First-principles data

crystal & space group & case & experimental value & method & remark & result \\
\hline
Ta2IrNi8 & C2/m & +1.5% biaxial strain in the (001) plane & - & HSE06 hybrid DFT & - & electronic DOS in a window of about ±0.4 eV centered on the Fermi energy 0.580 states/eV per atom \\
Li5Al2 & C2/c & - & - & r2SCAN meta-GGA & - & electronic DOS in a window of about ±0.4 eV centered on the Fermi energy 0.304 states/eV per atom \\
MgNiGaO$_4$ & Imma & +1% biaxial strain in the (100) plane & - & mTASK & - & electronic DOS in a window of about ±0.4 eV centered on the Fermi energy 0.130 states/eV per atom; spin polarization ratio near the Fermi energy 99.85 %; largest atomic spin magnetic moment 0.974 μ_B \\
MgY$_5$Mn$_3$Ni$_3$ & Imm2 & on the lattice of MgSc5Mn3Ni3 & - & r2SCAN meta-GGA & - & electronic DOS in a window of about ±0.4 eV centered on the Fermi energy 0.791 states/eV per atom; spin polarization ratio near the Fermi energy -40.28 %; largest atomic spin magnetic moment 3.429 μ_B \\
Ca$_2$LaYGa$_4$Si$_4$ & C2/m & on the lattice of Ca2LaYAl4Si4 & - & HSE06 hybrid DFT & - & electronic DOS in a window of about ±0.4 eV centered on the Fermi energy 0.310 states/eV per atom \\
Ta$_6$MoCo$_5$ & Immm & - & - & r2SCAN meta-GGA & not the ground state & electronic DOS in a window of about ±0.4 eV centered on the Fermi energy 0.482 states/eV per atom; spin polarization ratio near the Fermi energy 50.69 %; largest atomic spin magnetic moment 1.682 μ_B \\
Ba$_6$Bi$_3$Se$_2$ & I4/mmm & - & - & AM05 & - & electronic DOS in a window of about ±0.4 eV centered on the Fermi energy 0.374 states/eV per atom \\
Hf$_4$MoSi$_3$ & I4/mcm & - & - & WC & - & electronic DOS in a window of about ±0.4 eV centered on the Fermi energy 0.554 states/eV per atom \\
Ca$_5$Au$_2$ & C2/c & -3.6% uniaxial strain along [010], other dimensions held & - & DFT (PBEsol) & - & electronic DOS in a window of about ±0.4 eV centered on the Fermi energy 0.840 states/eV per atom; energy relative to the unstrained structure 6.135 meV per atom; σ (uniaxial, tension positive) -1.673 GPa \\
ZnPdAg$_3$ & Cm & - & - & r2SCAN meta-GGA & - & electronic DOS in a window of about ±0.4 eV centered on the Fermi energy 0.292 states/eV per atom \\
Pd$_5$Bi & Cmme & +1.5% uniaxial strain along [100] & - & DFT (PBEsol) & - & electronic DOS in a window of about ±0.4 eV centered on the Fermi energy 0.783 states/eV per atom; energy relative to the unstrained structure 1.283 meV per atom; σ (uniaxial, tension positive) 1.655 GPa \\
NbS$_2$ & Pa$\bar{3}$ & - & - & HSE06+D3(BJ) & - & electronic DOS in a window of about ±0.4 eV centered on the Fermi energy 0.589 states/eV per atom; shear modulus (VRH average) 38.69 GPa; isotropic Young's modulus in the Voigt–Reuss–Hill (VRH) scheme 106.4 GPa; energy relative to the P63/mmc phase 441.2 meV per atom; Poisson's ratio (Hill) 0.376; longitudinal sound velocity v$_l$ (polycrystalline) 6.312 km/s \\
Mn$_3$Pt & P$\bar{4}$m2 & - & Mn3Pt (cubic, Pm-3m): ordered moment = 3 μB (for Mn, 77 K) & r2SCAN meta-GGA & - & electronic DOS in a window of about ±0.4 eV centered on the Fermi energy 0.626 states/eV per atom; largest atomic spin magnetic moment 3.379 μ_B \\
Mo$_6$Co$_7$ μ phase & - & +2.4% uniaxial strain along [0001] & - & v2-sregTM & - & electronic DOS in a window of about ±0.4 eV centered on the Fermi energy 1.278 states/eV per atom; spin polarization ratio near the Fermi energy -11.47 %; largest atomic spin magnetic moment 1.361 μ_B \\
TaPt$_6$Pb & Cmmm & P4/mmm order & - & HSE06 hybrid DFT & - & electronic DOS in a window of about ±0.4 eV centered on the Fermi energy 0.380 states/eV per atom \\
TiZr$_2$Ru$_4$Ge$_2$Si$_2$ & Immm & - & - & HSE06 hybrid DFT & - & electronic DOS in a window of about ±0.4 eV centered on the Fermi energy 0.399 states/eV per atom \\
Pd$_5$Co$_2$SiGe$_3$ & P3m1 & on the lattice of Ni5Co2SiGe3 & - & v2-sregTM & - & electronic DOS in a window of about ±0.4 eV centered on the Fermi energy 0.433 states/eV per atom \\
TiCr2TaC2 & P63/mmc & - & - & optB88-vdW & - & electronic DOS in a window of about ±0.4 eV centered on the Fermi energy 0.825 states/eV per atom \\
LaTeO & Cmce & +1.5% biaxial strain in the (001) plane, other dimensions held & - & mBEEF & - & electronic DOS in a window of about ±0.4 eV centered on the Fermi energy 0.182 states/eV per atom \\
LaSbS & Pmmn & on the lattice of LaAsS & - & vdW-DF-C09 & doubtful & electronic DOS in a window of about ±0.4 eV centered on the Fermi energy 0.103 states/eV per atom \\
CrPt12Zn3 & P4/mmm & -1% biaxial strain in the (001) plane & - & LDA (VWN) & - & electronic DOS in a window of about ±0.4 eV centered on the Fermi energy 0.838 states/eV per atom; spin polarization ratio near the Fermi energy 17.10 %; largest atomic spin magnetic moment 2.168 μ_B \\
AgSnZnMnSe4 & C2 & spins 120° spiral & - & DFT (PBEsol) & - & electronic DOS in a window of about ±0.4 eV centered on the Fermi energy 0.301 states/eV per atom; largest atomic spin magnetic moment 3.816 μ_B; E − E(FM start) 82.62 meV per Mn atom \\
MnFePtNi & Pmmm & - & - & DFT (PBEsol) & - & electronic DOS in a window of about ±0.4 eV centered on the Fermi energy 0.915 states/eV per atom; largest atomic spin magnetic moment 3.096 μ_B \\
HfZrTi$_2$Ni$_4$Si$_4$ & Cm & +2.4% uniaxial strain along [100], other dimensions held & - & DFT (PBEsol) & - & electronic DOS in a window of about ±0.4 eV centered on the Fermi energy 0.718 states/eV per atom; energy relative to the unstrained structure 4.324 meV per atom; σ (uniaxial, tension positive) 4.399 GPa \\